r2SCAN predicts that SnO2 (P42/mnm) with Pb on 6.25% of the Sn sites (1.7×10²¹ cm⁻³) (periodic array of neutral dopants, at the undoped r2SCAN lattice, no spin-orbit coupling) (remark: not checked against measurements) has a shift of the valence band maximum on doping, referenced to the host atomic cores of -0.019 eV, a Bloch character retained by the valence band edge of 99 %, a proportion of the VBM wavefunction residing on Pb of 0.0 %, a change in CBM energy due to doping, with the host atom cores as reference of -0.179 eV, a fraction of spectral weight preserved at the conduction band edge of 95 % and a percentage contribution of lead to the conduction band minimum (CBM) of 10 %.

r2SCAN on r2SCAN+rVV10 geometries predicts that 2H-MoSe2 (P63/mmc) with V on 2% of the Mo sites (3.2×10²⁰ cm⁻³) (bulk layered crystal, periodic array of neutral dopants, at the undoped r2SCAN+rVV10 lattice, no spin-orbit coupling) (remark: not checked against measurements) has a shift of the valence band maximum on doping, referenced to the host atomic cores of 0.046 eV, a Bloch character retained by the valence band edge of 96 %, a proportion of the VBM wavefunction residing on V of 4.3 %, a change in CBM energy due to doping, with the host atom cores as reference of 0.020 eV, a fraction of spectral weight preserved at the conduction band edge of 99 % and a percentage contribution of vanadium to the conduction band minimum (CBM) of 0.7 %.

LAK on r2SCAN geometries gives GaAs (space group F-43m) doped with Zn to 1.4×10²¹ cm⁻³ (6.25% substitution of Ga) (periodic array of neutral dopants, at the undoped r2SCAN lattice, no spin-orbit coupling) (remark: not checked against measurements) a shift of the valence band maximum on doping, referenced to the host atomic cores of 0.141 eV, a Bloch character retained by the valence band edge of 97 %, a proportion of the VBM wavefunction residing on Zn of 3.4 %, a change in CBM energy due to doping, with the host atom cores as reference of 0.121 eV, a fraction of spectral weight preserved at the conduction band edge of 97 % and a percentage contribution of zinc to the conduction band minimum (CBM) of 1.4 %.

LAK on r2SCAN geometries gives Se-doped InP (F-43m, 3.1×10²⁰ cm⁻³, 1.56% of P sites substituted) (periodic array of neutral dopants, at the undoped r2SCAN+rVV10 lattice, no spin-orbit coupling) (remark: not checked against measurements) a shift of the valence band maximum on doping, referenced to the host atomic cores of -0.027 eV, a Bloch character retained by the valence band edge of 99 %, a proportion of the VBM wavefunction residing on Se of 0.5 %, a change in CBM energy due to doping, with the host atom cores as reference of -0.052 eV, a fraction of spectral weight preserved at the conduction band edge of 98 % and a percentage contribution of selenium to the conduction band minimum (CBM) of 1.1 %.

HSE06 on r2SCAN geometries gives 1.56 at.% As-substituted Ge (Fd-3m, impurity density 6.8×10²⁰ cm⁻³) (periodic array of neutral dopants, at the undoped r2SCAN lattice, no spin-orbit coupling, conduction band edge taken at L) (remark: not checked against measurements) a shift of the valence band maximum on doping, referenced to the host atomic cores of -0.064 eV, a Bloch character retained by the valence band edge of 99 %, a proportion of the VBM wavefunction residing on As of 1.3 %, a change in CBM energy due to doping, with the host atom cores as reference of -0.107 eV, a fraction of spectral weight preserved at the conduction band edge of 97 % and a percentage contribution of arsenic to the conduction band minimum (CBM) of 1.9 %.

TASK on r2SCAN geometries predicts that 4H-SiC (P63mc) with N on 6.25% of the C sites (3.0×10²¹ cm⁻³) (periodic array of neutral dopants, site beside 4 Si (quasi-cubic), at the undoped r2SCAN lattice, site symmetry 3m, no spin-orbit coupling) (remark: not checked against measurements; another form is close in energy, and other methods may prefer it) has a shift of the valence band maximum on doping, referenced to the host atomic cores of -0.089 eV, a Bloch character retained by the valence band edge of 92 % and a proportion of the VBM wavefunction residing on N of 0.9 %.

r2SCAN predicts that Cd-doped GaAs (F-43m, 8.1×10²⁰ cm⁻³, 3.7% of Ga sites substituted) (periodic array of neutral dopants, at the undoped r2SCAN lattice, no spin-orbit coupling) (remark: not checked against measurements) has a shift of the valence band maximum on doping, referenced to the host atomic cores of 0.149 eV, a Bloch character retained by the valence band edge of 88 %, a proportion of the VBM wavefunction residing on Cd of 4.6 %, a change in CBM energy due to doping, with the host atom cores as reference of 0.054 eV, a fraction of spectral weight preserved at the conduction band edge of 95 % and a percentage contribution of cadmium to the conduction band minimum (CBM) of 0.2 %.

HSE06 on r2SCAN geometries gives Ge (Fd-3m) substitutionally doped with 1.4×10²¹ cm⁻³ Bi (3.12 at.%) (periodic array of neutral dopants, at the undoped r2SCAN lattice, no spin-orbit coupling, conduction band edge taken at L) (remark: not checked against measurements) a shift of the valence band maximum on doping, referenced to the host atomic cores of -0.048 eV, a Bloch character retained by the valence band edge of 98 %, a proportion of the VBM wavefunction residing on Bi of 4.5 %, a change in CBM energy due to doping, with the host atom cores as reference of -0.121 eV, a fraction of spectral weight preserved at the conduction band edge of 96 % and a percentage contribution of bismuth to the conduction band minimum (CBM) of 3.7 %.

r2SCAN predicts that Sn-doped GaAs (F-43m, 3.4×10²⁰ cm⁻³, 1.56% of Ga sites substituted) (periodic array of neutral dopants, at the undoped r2SCAN lattice, no spin-orbit coupling) (remark: not checked against measurements) has a shift of the valence band maximum on doping, referenced to the host atomic cores of -0.023 eV, a Bloch character retained by the valence band edge of 100 %, a proportion of the VBM wavefunction residing on Sn of 0.3 %, a change in CBM energy due to doping, with the host atom cores as reference of -0.043 eV, a fraction of spectral weight preserved at the conduction band edge of 97 % and a percentage contribution of tin to the conduction band minimum (CBM) of 2.1 %.

r2SCAN gives the P42/mnm phase of SnO$_{2}$ containing 1.7×10²¹ phosphorus atoms per cm³ in place of 6.25% of its tin atoms (periodic array of neutral dopants, at the undoped r2SCAN lattice, no spin-orbit coupling) (remark: not checked against measurements) a shift of the valence band maximum on doping, referenced to the host atomic cores of 0.142 eV, a Bloch character retained by the valence band edge of 86 %, a proportion of the VBM wavefunction residing on P of 0.0 %, a change in CBM energy due to doping, with the host atom cores as reference of -0.339 eV, a fraction of spectral weight preserved at the conduction band edge of 95 % and a percentage contribution of phosphorus to the conduction band minimum (CBM) of 4.0 %.

HSE06 on r2SCAN geometries gives Si$_{3}$Ge:Sb (P-4m2, [Sb] = 7.5×10²⁰ cm⁻³, 6.25% of Ge sites) (ordered alloy, periodic array of neutral dopants, at the undoped r2SCAN lattice, no spin-orbit coupling) (remark: not checked against measurements) a shift of the valence band maximum on doping, referenced to the host atomic cores of -0.042 eV, a Bloch character retained by the valence band edge of 100 %, a proportion of the VBM wavefunction residing on Sb of 2.8 %, a change in CBM energy due to doping, with the host atom cores as reference of -0.150 eV, a fraction of spectral weight preserved at the conduction band edge of 95 % and a percentage contribution of antimony to the conduction band minimum (CBM) of 6.3 %.

LAK on r2SCAN geometries gives ZnO (P63mc) with F on 2.08% of the O sites (8.8×10²⁰ cm⁻³) (periodic array of neutral dopants, at the undoped r2SCAN lattice, no spin-orbit coupling) (remark: not checked against measurements) a shift of the valence band maximum on doping, referenced to the host atomic cores of -0.019 eV, a Bloch character retained by the valence band edge of 94 %, a proportion of the VBM wavefunction residing on F of 0.1 %, a change in CBM energy due to doping, with the host atom cores as reference of -0.059 eV, a fraction of spectral weight preserved at the conduction band edge of 99 % and a percentage contribution of fluorine to the conduction band minimum (CBM) of 0.5 %.

HSE06 on r2SCAN geometries predicts that Cd-doped GaAs (F-43m, 6.9×10²⁰ cm⁻³, 3.12% of Ga sites substituted) (periodic array of neutral dopants, at the undoped r2SCAN lattice, no spin-orbit coupling) (remark: not checked against measurements) has a shift of the valence band maximum on doping, referenced to the host atomic cores of 0.125 eV, a Bloch character retained by the valence band edge of 94 %, a proportion of the VBM wavefunction residing on Cd of 2.7 %, a change in CBM energy due to doping, with the host atom cores as reference of 0.054 eV, a fraction of spectral weight preserved at the conduction band edge of 94 % and a percentage contribution of cadmium to the conduction band minimum (CBM) of 0.3 %.

LAK on r2SCAN geometries predicts that In2O3 (Ia-3) with W on 3.12% of the In sites (9.5×10²⁰ cm⁻³) (periodic array of neutral dopants, site beside 6 O, at the undoped r2SCAN lattice, site symmetry 2, no spin-orbit coupling) (remark: not checked against measurements; another form is close in energy, and other methods may prefer it) has a shift of the valence band maximum on doping, referenced to the host atomic cores of -0.052 eV, a Bloch character retained by the valence band edge of 91 %, a proportion of the VBM wavefunction residing on W of 0.0 %, a VBM exchange splitting ΔE$_{ex}$ (minority − majority) of 0.015 eV, a change in CBM energy due to doping, with the host atom cores as reference of 0.018 eV and a fraction of spectral weight preserved at the conduction band edge of 98 %.

LAK on r2SCAN geometries gives Si3Ge (P-4m2) with Ga on 3.12% of the Ge sites (3.8×10²⁰ cm⁻³) (ordered alloy, periodic array of neutral dopants, at the undoped r2SCAN lattice, no spin-orbit coupling) (remark: not checked against measurements) a shift of the valence band maximum on doping, referenced to the host atomic cores of 0.077 eV, a Bloch character retained by the valence band edge of 95 %, a proportion of the VBM wavefunction residing on Ga of 3.5 %, a change in CBM energy due to doping, with the host atom cores as reference of 0.035 eV, a fraction of spectral weight preserved at the conduction band edge of 99 % and a percentage contribution of gallium to the conduction band minimum (CBM) of 0.7 %.

r2SCAN gives C-doped InAs (F-43m, 6.6×10²⁰ cm⁻³, 3.7% of In sites substituted) (periodic array of neutral dopants, at the undoped r2SCAN+rVV10 lattice, no spin-orbit coupling) (remark: not checked against measurements; its carriers are neither clearly free nor bound) a shift of the valence band maximum on doping, referenced to the host atomic cores of -0.028 eV, a Bloch character retained by the valence band edge of 94 % and a proportion of the VBM wavefunction residing on C of 0.2 %.